First-principles data

| Compound | System | Functional | Remark | Result |
|---|---|---|---|---|
| wurtzite AlN with Mg on 8.33% of the cation sites and Si on 8.33% of the cation sites | stress-free, one quasi-random Al40Mg4Si4N48 cell, single domain | r2SCAN meta-GGA | not checked against measurements | e33 1.44 C/m²; e31 -0.57 C/m²; e15 -0.30 C/m²; effective piezoelectric stress coefficient e31,f of a clamped film -0.98 C/m² |
| polar orthorhombic Hf0.5Zr0.5O2 (space group 29) with a cation-site Ti fraction of 6.25% | (001) layer strained biaxially by 0%, random alloy modelled by a single Hf15Zr15Ti2O64 SQS, no domain walls, long axis as 1 and polarization direction as 3, fluorite taken as the nonpolar reference | r2SCAN+rVV10 | not checked against measurements | e33 -1.81 C/m²; e31 -2.47 C/m²; e32 -2.08 C/m²; e15 -0.44 C/m²; e24 0.67 C/m² |
| Mg and Ti co-doped wurtzite AlN (8.33% and 8.33% of cation sites, respectively) | (0001) film, +3% biaxial strain, one Al40Mg4Ti4N48 SQS, single-domain | r2SCAN+rVV10 | not checked against measurements | e33 2.69 C/m²; e31 -0.45 C/m²; e15 -0.08 C/m²; effective piezoelectric stress coefficient e31,f of a clamped film -1.85 C/m² |
| wurtzite-structure AlN with an overall cation-site La fraction of 8.33% and the dopants filling adjacent cation layers along c in turn | σ = 0, Al44La4N48 supercell, monodomain | HSE06 hybrid DFT | not checked against measurements | e33 1.58 C/m²; e31 -0.54 C/m²; e15 -0.48 C/m²; effective piezoelectric stress coefficient e31,f of a clamped film -1.07 C/m² |
| polar orthorhombic (Pca21) Hf0.5Zr0.5O2 with Sc on 12.5% of the cation sites and compensating vacancies on 3.12% of the O sites | (001) film at +2% biaxial strain, one quasi-random Hf14Zr14Sc4O62 cell, single domain, axis 1 the long one and 3 along the polarization as counted from fluorite | r2SCAN+rVV10 | not checked against measurements | e33 -1.47 C/m²; e31 -1.77 C/m²; e32 -1.61 C/m²; e15 -0.24 C/m²; e24 0.53 C/m² |
| wurtzite AlN doped with 33.3% Sc on the cation sites | zero pressure, one Al32Sc16N48 SQS, single-domain state | GGA-PBEsol | - | e33 2.69 C/m²; e31 -0.78 C/m²; e15 -0.25 C/m²; effective piezoelectric stress coefficient e31,f of a clamped film -2.71 C/m² |
| polar orthorhombic (Pca21) ZrO2 with Ca on 3.12% of the cation sites and compensating vacancies on 1.56% of the O sites | (111) layer strained biaxially by +3%, random alloy modelled by a single Zr31CaO63 SQS, no domain walls, long axis as 1 and polarization direction as 3, fluorite taken as the nonpolar reference | DFT-LDA | not checked against measurements | e33 -1.22 C/m²; e31 -1.31 C/m²; e32 -1.94 C/m²; e15 -0.13 C/m²; e24 1.15 C/m² |
| polar orthorhombic (Pca21) ZrO2 | ε_biax = +1%, (011) film, monodomain, axes: 1 long, 3 along P (P = 0 in fluorite) | r2SCAN+rVV10 | not checked against measurements | e33 -1.71 C/m²; e31 -2.18 C/m²; e32 -2.09 C/m²; e15 -0.37 C/m²; e24 0.69 C/m² |
| Mg and Ge co-doped wurtzite AlN (16.7% and 16.7% of cation sites, respectively) | zero pressure, one Al32Mg8Ge8N48 SQS, single-domain state | r2SCAN meta-GGA | not checked against measurements | e33 1.28 C/m²; e31 -0.54 C/m²; e15 -0.31 C/m²; effective piezoelectric stress coefficient e31,f of a clamped film -0.90 C/m² |
| polar orthorhombic (Pca21) Hf0.5Zr0.5O2 with Al on 3.12% of the cation sites and F on 1.56% of the anion sites | no applied stress, random alloy modelled by one Zr16Hf15AlO63F SQS, single-domain, axis convention: 1 the longest axis, 3 parallel to P on the fluorite-referenced branch | HSE06 hybrid DFT | not checked against measurements | e33 -1.37 C/m²; e31 -2.18 C/m²; e32 -1.64 C/m²; e15 -0.41 C/m²; e24 0.55 C/m² |
| wurtzite GaN with In on 25% of the cation sites | stress-free, one quasi-random Ga36In12N48 cell, single domain | r2SCAN meta-GGA | not checked against measurements | e33 0.88 C/m²; e31 -0.47 C/m²; e15 -0.32 C/m²; effective piezoelectric stress coefficient e31,f of a clamped film -0.72 C/m² |
| polar orthorhombic (Pca21) Hf0.5Zr0.5O2 with Lu on 6.25% of the cation sites and compensating vacancies on 1.56% of the O sites | (001) layer strained biaxially by +2%, random alloy modelled by a single Hf15Zr15Lu2O63 SQS, no domain walls, long axis as 1 and polarization direction as 3, fluorite taken as the nonpolar reference | r2SCAN+rVV10 | not checked against measurements | e33 -1.92 C/m²; e31 -2.53 C/m²; e32 -1.78 C/m²; e15 -0.47 C/m²; e24 0.48 C/m² |
| Mg and Hf co-doped wurtzite Al0.75Sc0.25N (4.17% and 4.17% of cation sites, respectively) | zero pressure, one Al32Sc12Hf2Mg2N48 SQS, single-domain state | r2SCAN+rVV10 | not checked against measurements | e33 2.39 C/m²; e31 -0.72 C/m²; e15 -0.28 C/m²; effective piezoelectric stress coefficient e31,f of a clamped film -2.12 C/m² |
| Na and Al co-doped wurtzite ZnO (8.33% and 8.33% of cation sites, respectively) | zero pressure, one Zn40Na4Al4O48 SQS, single-domain state | r2SCAN meta-GGA | not checked against measurements | e33 1.24 C/m²; e31 -0.54 C/m²; e15 -0.45 C/m²; effective piezoelectric stress coefficient e31,f of a clamped film -1.20 C/m² |
| Li and In co-doped wurtzite ZnO (25% and 25% of cation sites, respectively) | zero pressure, one Zn24Li12In12O48 SQS, single-domain state | r2SCAN+rVV10 | not checked against measurements | e33 1.95 C/m²; e31 -0.72 C/m²; e15 -0.54 C/m²; effective piezoelectric stress coefficient e31,f of a clamped film -2.33 C/m² |
| wurtzite GaN doped with 33.3% Sc on the cation sites | zero pressure, one Ga32Sc16N48 SQS, single-domain state | r2SCAN meta-GGA | not checked against measurements | e33 1.64 C/m²; e31 -0.52 C/m²; e15 -0.24 C/m²; effective piezoelectric stress coefficient e31,f of a clamped film -1.36 C/m² |
| polar orthorhombic (Pca21) ZrO2 with Ga on 6.25% of the cation sites and compensating vacancies on 1.56% of the O sites | (001) layer strained biaxially by +3%, random alloy modelled by a single Zr30Ga2O63 SQS, no domain walls, long axis as 1 and polarization direction as 3, fluorite taken as the nonpolar reference | GGA-PBEsol | not checked against measurements; the polar phase is strongly distorted | e33 -2.15 C/m²; e31 -3.04 C/m²; e32 -2.14 C/m²; e15 -0.62 C/m²; e24 0.68 C/m² |
| wurtzite Al0.83Sc0.17N with Y on 4.17% of the cation sites | stress-free, one quasi-random Al38Sc8Y2N48 cell, single domain | r2SCAN meta-GGA | not checked against measurements | e33 1.89 C/m²; e31 -0.66 C/m²; e15 -0.31 C/m²; effective piezoelectric stress coefficient e31,f of a clamped film -1.51 C/m² |
| polar orthorhombic (Pca21) Hf0.5Zr0.5O2 with La on 12.5% of the cation sites and compensating vacancies on 3.12% of the O sites | no applied stress, random alloy modelled by one Hf14Zr14La4O62 SQS, single-domain, axis convention: 1 the longest axis, 3 parallel to P on the fluorite-referenced branch | r2SCAN meta-GGA | not checked against measurements; functionals disagree widely | e33 -0.26 C/m² |
| polar orthorhombic (Pca21) HfO2 with Al on 6.25% of the cation sites and compensating vacancies on 1.56% of the O sites | (001) layer strained biaxially by 0%, random alloy modelled by a single Hf30Al2O63 SQS, no domain walls, long axis as 1 and polarization direction as 3, fluorite taken as the nonpolar reference | r2SCAN+rVV10 | not checked against measurements | e33 -1.43 C/m²; e31 -1.94 C/m²; e32 -1.61 C/m²; e15 -0.37 C/m²; e24 0.85 C/m² |
| Zn and Ti co-doped wurtzite AlN (8.33% and 8.33% of cation sites, respectively) | (0001) film, +1% biaxial strain, one Al40Zn4Ti4N48 SQS, single-domain | r2SCAN meta-GGA | not checked against measurements | e33 1.91 C/m²; e31 -0.49 C/m²; e15 -0.18 C/m²; effective piezoelectric stress coefficient e31,f of a clamped film -1.20 C/m² |
| wurtzite AlN doped with 41.7% Lu on the cation sites | zero pressure, one Al28Lu20N48 SQS, single-domain state | HSE06 hybrid DFT | not checked against measurements | e33 2.30 C/m²; e31 -0.72 C/m²; e15 -0.28 C/m²; effective piezoelectric stress coefficient e31,f of a clamped film -2.23 C/m² |
| polar orthorhombic (Pca21) ZrO2 with Y on 6.25% of the cation sites and compensating vacancies on 1.56% of the O sites | (111) layer strained biaxially by -3%, random alloy modelled by a single Zr30Y2O63 SQS, no domain walls, long axis as 1 and polarization direction as 3, fluorite taken as the nonpolar reference | r2SCAN meta-GGA | not checked against measurements | e33 -2.40 C/m²; e31 -0.30 C/m²; e32 -2.41 C/m²; e15 0.04 C/m²; e24 0.99 C/m² |
| wurtzite Al0.67Sc0.33N with Lu on 4.17% of the cation sites | stress-free, one quasi-random Al30Sc16Lu2N48 cell, single domain | HSE06 hybrid DFT | not checked against measurements | e33 2.64 C/m²; e31 -0.74 C/m²; e15 -0.22 C/m²; effective piezoelectric stress coefficient e31,f of a clamped film -2.57 C/m² |
| O-deficient orthorhombic Pca2_1 HfO2 with uncompensated vacancies on 3.12% of the O sites | epitaxial (111) film, -2% in-plane biaxial strain, Hf32O62 supercell, single domain, 1 = long axis, 3 = direction of P with fluorite as reference | DFT-LDA | not checked against measurements | e33 -2.26 C/m²; e31 -0.96 C/m²; e32 -1.47 C/m²; e15 -0.05 C/m²; e24 0.77 C/m² |
| wurtzite ZnO doped with 25% Ca on the cation sites | (0001) film, 0% biaxial strain, one Zn36Ca12O48 SQS, single-domain | r2SCAN+rVV10 | not checked against measurements | e33 1.82 C/m²; e31 -0.64 C/m²; e15 -0.45 C/m²; effective piezoelectric stress coefficient e31,f of a clamped film -2.01 C/m² |
| polar orthorhombic ZrO2 (space group 29) with a cation-site Ce fraction of 6.25% | (111) layer strained biaxially by 0%, random alloy modelled by a single Zr30Ce2O64 SQS, no domain walls, long axis as 1 and polarization direction as 3, fluorite taken as the nonpolar reference | DFT-LDA | not checked against measurements | e33 -1.84 C/m²; e31 -1.11 C/m²; e32 -1.69 C/m²; e15 -0.12 C/m²; e24 0.79 C/m² |
| polar orthorhombic (Pca21) Hf0.5Zr0.5O2 with Er on 6.25% of the cation sites and compensating vacancies on 1.56% of the O sites | (111) layer strained biaxially by +2%, random alloy modelled by a single Hf15Zr15Er2O63 SQS, no domain walls, long axis as 1 and polarization direction as 3, fluorite taken as the nonpolar reference | r2SCAN+rVV10 | not checked against measurements | e33 -1.30 C/m²; e31 -2.08 C/m²; e32 -1.83 C/m²; e15 -0.30 C/m²; e24 0.71 C/m² |
| polar orthorhombic (Pca21) Hf0.5Zr0.5O2 with Ni on 9.38% of the cation sites and compensating vacancies on 4.69% of the O sites | no applied stress, random alloy modelled by one Zr15Hf14Ni3O61 SQS, single-domain, axis convention: 1 the longest axis, 3 parallel to P on the fluorite-referenced branch | GGA-PBEsol | not checked against measurements; the gap is narrow, which makes responses unsure | e33 -0.87 C/m²; e31 -0.31 C/m²; e32 -0.71 C/m²; e15 0.04 C/m²; e24 1.00 C/m² |
| polar orthorhombic (Pca21) Hf0.5Zr0.5O2 | (011) film at +1% biaxial strain, one quasi-random Hf16Zr16O64 cell, single domain, axis 1 the long one and 3 along the polarization as counted from fluorite | r2SCAN+rVV10 | not checked against measurements | e33 -1.58 C/m²; e31 -2.11 C/m²; e32 -1.82 C/m²; e15 -0.37 C/m²; e24 0.64 C/m² |
| Ca and Ti co-doped wurtzite AlN (16.7% and 16.7% of cation sites, respectively) | zero pressure, one Al32Ca8Ti8N48 SQS, single-domain state | GGA-PBEsol | not checked against measurements | e33 1.61 C/m²; e31 -0.61 C/m²; e15 -0.31 C/m²; effective piezoelectric stress coefficient e31,f of a clamped film -1.43 C/m² |
| polar orthorhombic Hf0.5Zr0.5O2 (space group 29) with a cation-site Ge fraction of 6.25% | (111) layer strained biaxially by +2%, random alloy modelled by a single Hf15Zr15Ge2O64 SQS, no domain walls, long axis as 1 and polarization direction as 3, fluorite taken as the nonpolar reference | DFT-LDA | not checked against measurements; functionals disagree widely | e33 -1.95 C/m² |